First-principles data

cubic Fr2KScCl6 (Fm-3m), at the lattice parameters of Fr2KAlCl6; DFT-HSE06; calculated minimum direct band gap 5.777 eV; median energy of optical transitions 11.68 eV